Simulation summary

formula & space group & method & remark & excess enthalpy over a mechanical mixture of P4/mmm BaLaCo$_2$O$_5$ and P4/mmm SrLaCo$_2$O$_5$ [meV/atom] \\
\hline
tetragonal BaSrLa$_2$Co$_4$O$_{10}$ & I4/mmm & HSE06 & doubtful: it includes the strain energy of another functional's geometry & -11.89 \\